First-principles data

Compound & Symmetry & System & Functional & Remark & Result \\
\hline
double perovskite MgLa2TiO6 & - & Pb-on-La substitution, 1 out of 8 & DFT-LDA & - & net spin moment of the cell 0.973 μB; largest spin moment on one atom 0.175 μB \\
Co2 Ni4 Zr1(101) surface & I4/mmm & 3.7 Å thick film & r2SCAN meta-GGA & - & density of states within about 0.2 eV of the Fermi level 0.928 states/eV per atom; spin polarisation near the Fermi level -58.55 %; largest spin moment on one atom 1.938 μB \\
As4 Sc5 Se1 & I4/m & - & DFT (PBEsol) & - & density of states within about 0.4 eV of the Fermi level 0.234 states/eV per atom \\
Mg1 Mn1 O6 Te1 & P312 & neutral O vacancy defect, supercell size: 27 atoms, reference: pure elements & r2SCAN meta-GGA & not the ground state & formation energy 3.1 eV \\
merenskyite (PdTe2) & - & I-on-Te substitution, doped with 8.33% iodine & DFT (PBEsol) & - & density of states within about 0.4 eV of the Fermi level 0.490 states/eV per atom \\
Co7 Hf3 Ni2 & C2/m & - & r2SCAN meta-GGA & - & lattice constant a 8.171 Å; lattice constant b 4.718 Å; lattice constant c 8.569 Å \\
L12 TiAl3 & Pm-3m & - & PBEsol+DMFT & - & largest lasting moment of a d shell in the paramagnet 0.160 μB; largest instantaneous moment of a d shell 1.655 μB \\
Cd4 Mn1 S4 Se1(100) surface & I-4 & 13.8 Å thick film & PBEsol+DMFT & - & largest lasting moment of a d shell in the paramagnet 4.811 μB; largest instantaneous moment of a d shell 4.831 μB \\